Computed values

Compound; Space group; System; Method; Calculated band gap [eV]
C₁₈H₁₈Cl₂N₂O₂; P-1; -1% (010) biaxial strain; r²SCAN+rVV10; 2.99